## Li<sub>2</sub>Cr(PO<sub>4</sub>)<sub>2</sub> [Cc]
r2SCAN+U results
hole mass along the b-axis: 2.5 m₀
hole eff. mass (a direction): 3.1 m₀